Simulation summary

Q: What does HSE06 on r2SCAN+rVV10 geometries give for P42/nmc tetragonal ZrO₂ containing 6.25% cerium on the metal sites (in-plane cell vectors of the polar phase's (111) plane scaled by 0% biaxial strain, own orientation of lowest energy, one special quasi-random Zr₃₀Ce₂O₆₄ cell) (remark: not checked against measurements)?
A: The highest filled level relative to the polar Pca21 film's (aligned at the anions) is -0.21 eV and the lowest empty level relative to the polar Pca21 film's (aligned at the anions) is 0.10 eV.